Simulation summary

With r2SCAN, we obtain for Y replacing In (Y(In)) in hexagonal InN (neutral charge state) a distance between Y and its 3 nearest N neighbours of 2.24 Å, a radial force constant kr between Y and each of its 3 nearest N neighbours of 7.7 eV/Å², a 4th shortest Y–N interatomic distance of 2.25 Å and a bond-stretching force constant k between Y and its 4th closest N atom of 7.0 eV/Å².